Calculated properties

ordered Ge0.5Si0.5O2 [Cmmm, #65], on the lattice of SnSiO4 by PBE -> hole effective mass m_h* harmonically averaged over directions 1.487 m0
ordered In0.5Al0.5N [Pmc21, #26], on the lattice of GaAlN2 by LDA -> hole effective mass m_h* harmonically averaged over directions 0.785 m0
antifluorite Li2Te [Fm-3m] by r2SCAN -> hole effective mass m_h* harmonically averaged over directions 0.500 m0
SrCa2NSb [P4/mmm] by PBE (remark: doubtful: the gap is so narrow that the bands may be inverted) -> hole effective mass m_h* harmonically averaged over directions 0.137 m0
B2NP [I-42d] by vdW-DF-C09 -> hole effective mass m_h* harmonically averaged over directions 1.029 m0
BeS2Zn [P3m1, #156] by LDA (VWN) -> hole effective mass m_h* harmonically averaged over directions 0.538 m0
dolomite CaMgC2O6 [R-3] by PBE (remark: doubtful) -> hole effective mass m_h* harmonically averaged over directions 4.183 m0
fluorite CdF2 [Fm-3m], at 6 GPa by WC -> hole effective mass m_h* harmonically averaged over directions 2.793 m0